| Crystal | System | Method | Remark | Result |
|---|---|---|---|---|
| (101) surface of α-cristobalite SiO2 with 4.9 Q³ silanols per nm² | reaction O-AlMe2* + H2O2 → O-AlMe(OMe)* + H2O (oxidant's insertion; following O-H* + AlMe3 → O-AlMe2* + CH4; the grafted Al is bonded to one O and one OH of the surface), simulation cell of area 1.63 nm² | transition-state theory on r²SCAN+rVV10 | not checked against measurements; a lower path may exist | log10 of the rate constant of crossing the barrier in s⁻¹ (from the adsorbed state, 100 °C) 5.7; log10 of the rate constant of crossing the barrier in s⁻¹ (from the adsorbed state, 200 °C) 7.6; log10 of the rate constant of crossing the barrier in s⁻¹ (from the adsorbed state, 300 °C) 8.8; log10 of the rate constant of crossing the barrier in s⁻¹ (from the adsorbed state, 400 °C) 9.6 |
| β-Si3N4 (0001) surface with NH2 and NH densities of 6.0 and 6.0 nm⁻², respectively | reaction N-H* + HfBr4 → N-HfBr3* + HBr (first ligand exchange), surface supercell of 1.50 nm² | transition-state theory on r²SCAN+rVV10 | this method missed its lab check on barriers; a lower path may exist; the products lie above the transition state | log10 of the rate constant of crossing the barrier in s⁻¹ (from the adsorbed state, 100 °C) 2.7; log10 of the rate constant of crossing the barrier in s⁻¹ (from the adsorbed state, 200 °C) 4.7; log10 of the rate constant of crossing the barrier in s⁻¹ (from the adsorbed state, 300 °C) 6.0 |
| Ge(100)-2×1 with the dangling bond of every dimer atom saturated by one H | etch step (*Ge)2GeF2 + HF(g) + NH3(g) → (*Ge)GeF3 + *GeH + NH3(g) (HF breaking the Ge-Ge back bond, with NH3 as the proton's relay; once the site has reacted with 1 HF), in-plane cell area of 1.28 nm² | transition-state theory on HSE06-D3(BJ)//r²SCAN+rVV10 | r2SCAN+rVV10 missed its lab check on barriers | log10 of the rate constant of crossing the barrier in s⁻¹ (from the adsorbed state, 25 °C) -13.3; log10 of the rate constant of crossing the barrier in s⁻¹ (from the adsorbed state, 250 °C) -2.4; log10 of the rate constant of crossing the barrier in s⁻¹ (from the adsorbed state, 600 °C) 3.5 |